Calculated properties

Task: estimate the RPA@r²SCAN result for YPd5Al2 (I4/mmm).
Answer: energy of formation -0.98 eV/atom